Simulation summary

Within r2SCAN+rVV10//rev-vdW-DF2, the reaction RhCl* → Rh* + Cl* on Si-terminated MnP-type RhSi(011) (axes b < a < c) precovered with 7.6 Cl per nm² (1.58 nm² cell) (remark: the same calculation in rev-vdW-DF2 missed its lab check on clean surfaces' barriers; the surface itself rearranges; the layer rearranges into a higher form than its reference, and a lower one may exist; the barrier may be too high, as the path starts above the reactants' lowest state; no saddle, and the path may rise further) is found to have a barrier along the proposed path, relative to the adsorbed reactant of 2.80 eV.